## the gas-phase reaction SiMe3(NC4H8) + NH3 → SiMe2(NH2)(NC4H8) + CH4, NC4H8: pyrrolidino
transition-state theory on r²SCAN-D4//PBE0-D3(BJ) results
remark: not checked against measurements; the barrier from the reactants' complex may be much higher
log10 of the reaction frequency per molecule (s⁻¹) in 100 Pa of co-reactant at 200 °C: -19.9
log10 of the reaction frequency per molecule (s⁻¹) in 100 Pa of co-reactant at 300 °C: -16.0
log10 of the reaction frequency per molecule (s⁻¹) in 100 Pa of co-reactant at 400 °C: -13.3

## the gas-phase reaction Zn(NMe2)2 + H2O → Zn(NMe2)(OH) + HNMe2
transition-state theory on PBE0-D3(BJ) results
remark: not checked against measurements; the saddle lies below the separated products; the reactants first form a complex; the barrier from the reactants' complex may be much higher
log10 of the reaction frequency per molecule (s⁻¹) in 100 Pa of co-reactant at 200 °C: 6.0
log10 of the reaction frequency per molecule (s⁻¹) in 100 Pa of co-reactant at 300 °C: 5.5
log10 of the reaction frequency per molecule (s⁻¹) in 100 Pa of co-reactant at 400 °C: 5.1

## the gas-phase reaction Rh(Me-amd)(C2H4)2 + NH3 → Rh(NH2)(C2H4)2 + HMe-amd, Me-amd: N,N'-dimethylacetamidinato
transition-state theory on ωB97M-V//PBE0-D3(BJ) results
remark: not checked against measurements; the saddle lies below the separated products; the barrier from the reactants' complex may be much higher
log10 of the reaction frequency per molecule (s⁻¹) in 100 Pa of co-reactant at 200 °C: -5.7
log10 of the reaction frequency per molecule (s⁻¹) in 100 Pa of co-reactant at 300 °C: -3.2
log10 of the reaction frequency per molecule (s⁻¹) in 100 Pa of co-reactant at 400 °C: -1.4

## gas-phase reaction In(iPr-amd)3 + H2O → In(OH)(iPr-amd)2 + HiPr-amd, iPr-amd: N,N'-diisopropylacetamidinato
transition-state theory on ωB97M-V//PBE0-D3(BJ) results
remark: not checked against measurements; the saddle lies below the separated products; the barrier from the reactants' complex may be much higher
log10 of the reaction frequency per molecule (s⁻¹) in 100 Pa of co-reactant at 200 °C: 0.5
log10 of the reaction frequency per molecule (s⁻¹) in 100 Pa of co-reactant at 300 °C: 0.7
log10 of the reaction frequency per molecule (s⁻¹) in 100 Pa of co-reactant at 400 °C: 0.8

## gas-phase reaction Se(SiMe3)2 + NH3 → Se(SiMe3)(NH2) + SiHMe3
transition-state theory on r²SCAN-D4//PBE0-D3(BJ) results
remark: not checked against measurements; a lower saddle may have been missed; the barrier from the reactants' complex may be much higher
log10 of the reaction frequency per molecule (s⁻¹) in 100 Pa of co-reactant at 200 °C: -37.3
log10 of the reaction frequency per molecule (s⁻¹) in 100 Pa of co-reactant at 300 °C: -30.2
log10 of the reaction frequency per molecule (s⁻¹) in 100 Pa of co-reactant at 400 °C: -25.2

## gas-phase reaction GeMe4 + H2S → GeMe3(SH) + CH4
transition-state theory on PBE0-D3(BJ) results
remark: not checked against measurements; the barrier from the reactants' complex may be much higher
log10 of the reaction frequency per molecule (s⁻¹) in 100 Pa of co-reactant at 200 °C: -17.7
log10 of the reaction frequency per molecule (s⁻¹) in 100 Pa of co-reactant at 300 °C: -14.0
log10 of the reaction frequency per molecule (s⁻¹) in 100 Pa of co-reactant at 400 °C: -11.4

## gas-phase reaction Ge(NMe2)4 + H2S → Ge(NMe2)3(SH) + HNMe2
transition-state theory on CCSD(T)//PBE0-D3(BJ) results
remark: not checked against measurements; the barrier from the reactants' complex may be much higher
log10 of the reaction frequency per molecule (s⁻¹) in 100 Pa of co-reactant at 200 °C: -5.6
log10 of the reaction frequency per molecule (s⁻¹) in 100 Pa of co-reactant at 300 °C: -4.2
log10 of the reaction frequency per molecule (s⁻¹) in 100 Pa of co-reactant at 400 °C: -3.3

## the gas-phase reaction IrF3 + H2 → IrHF2 + HF
transition-state theory on PBE0-D3(BJ) results
remark: not checked against measurements; oxidative addition wasn't searched
log10 of the reaction frequency per molecule (s⁻¹) in 100 Pa of co-reactant at 200 °C: 3.5
log10 of the reaction frequency per molecule (s⁻¹) in 100 Pa of co-reactant at 300 °C: 3.6
log10 of the reaction frequency per molecule (s⁻¹) in 100 Pa of co-reactant at 400 °C: 3.6

## gas-phase reaction WO2F2 + NH3 → WO2F(NH2) + HF
transition-state theory on ωB97M(2)//PBE0-D3(BJ) results
remark: not checked against measurements; the saddle lies below the separated products; the barrier from the reactants' complex may be much higher
log10 of the reaction frequency per molecule (s⁻¹) in 100 Pa of co-reactant at 200 °C: -0.9
log10 of the reaction frequency per molecule (s⁻¹) in 100 Pa of co-reactant at 300 °C: -0.3
log10 of the reaction frequency per molecule (s⁻¹) in 100 Pa of co-reactant at 400 °C: 0.2

## the gas-phase reaction MoCl4(NCMe)2 + H2 → MoHCl3(NCMe)2 + HCl, NCMe: acetonitrile
transition-state theory on ωB97M(2)//PBE0-D3(BJ) results
remark: not checked against measurements; oxidative addition wasn't searched
log10 of the reaction frequency per molecule (s⁻¹) in 100 Pa of co-reactant at 200 °C: -11.4
log10 of the reaction frequency per molecule (s⁻¹) in 100 Pa of co-reactant at 300 °C: -8.8
log10 of the reaction frequency per molecule (s⁻¹) in 100 Pa of co-reactant at 400 °C: -6.9

## gas-phase reaction GeBr4 + HF → GeFBr3 + HBr
transition-state theory on ωB97M-V//PBE0-D3(BJ) results
remark: not checked against measurements; the barrier from the reactants' complex may be much higher
log10 of the reaction frequency per molecule (s⁻¹) in 100 Pa of co-reactant at 200 °C: -9.7
log10 of the reaction frequency per molecule (s⁻¹) in 100 Pa of co-reactant at 300 °C: -7.4
log10 of the reaction frequency per molecule (s⁻¹) in 100 Pa of co-reactant at 400 °C: -5.8

## gas-phase reaction AlH3(NMe3) + H2O → AlH2(OH)(NMe3) + H2
transition-state theory on r²SCAN-D4//PBE0-D3(BJ) results
remark: not checked against measurements; the barrier from the reactants' complex may be much higher
log10 of the reaction frequency per molecule (s⁻¹) in 100 Pa of co-reactant at 200 °C: 1.3
log10 of the reaction frequency per molecule (s⁻¹) in 100 Pa of co-reactant at 300 °C: 1.6
log10 of the reaction frequency per molecule (s⁻¹) in 100 Pa of co-reactant at 400 °C: 1.8

## gas-phase reaction Ga(NMe2)3 + HF → GaF(NMe2)2 + HNMe2
transition-state theory on PBE0-D3(BJ) results
remark: not checked against measurements; the reactants first form a complex; the barrier from the reactants' complex may be much higher
log10 of the reaction frequency per molecule (s⁻¹) in 100 Pa of co-reactant at 400 °C: 6.5

## the gas-phase reaction MoCpEt(CO)3 + NH3 → MoEt(NH2)(CO)3 + CpH
transition-state theory on CCSD(T)//PBE0-D3(BJ) results
remark: not checked against measurements; the saddle lies below the separated products; the barrier from the reactants' complex may be much higher
log10 of the reaction frequency per molecule (s⁻¹) in 100 Pa of co-reactant at 200 °C: -19.4
log10 of the reaction frequency per molecule (s⁻¹) in 100 Pa of co-reactant at 300 °C: -15.6
log10 of the reaction frequency per molecule (s⁻¹) in 100 Pa of co-reactant at 400 °C: -12.9

## the gas-phase reaction BH3 + H2O → BH2(OH) + H2
transition-state theory on CCSD(T)//PBE0-D3(BJ) results
remark: not checked against measurements; the barrier from the reactants' complex may be much higher
log10 of the reaction frequency per molecule (s⁻¹) in 100 Pa of co-reactant at 200 °C: -1.7
log10 of the reaction frequency per molecule (s⁻¹) in 100 Pa of co-reactant at 300 °C: -0.9
log10 of the reaction frequency per molecule (s⁻¹) in 100 Pa of co-reactant at 400 °C: -0.2

## gas-phase reaction Ge(NMe2)4 + HF → GeF(NMe2)3 + HNMe2
transition-state theory on CCSD(T)//PBE0-D3(BJ) results
remark: not checked against measurements; the reactants first form a complex; the barrier from the reactants' complex may be much higher
log10 of the reaction frequency per molecule (s⁻¹) in 100 Pa of co-reactant at 200 °C: 1.8
log10 of the reaction frequency per molecule (s⁻¹) in 100 Pa of co-reactant at 300 °C: 2.0
log10 of the reaction frequency per molecule (s⁻¹) in 100 Pa of co-reactant at 400 °C: 2.1